r2SCAN+SOC gives neutral V_Ta (6-fold site) in Ta2WN3 (P3, trigonal) (periodic cell with 36 atoms) a density of states within about 0.4 eV of the Fermi level of 0.199 states/eV per atom.
HSE predicts that Pt_Ti in cubic titanium trialuminide (1 out of 8) has a density of states within about 0.4 eV of the Fermi level of 0.365 states/eV per atom.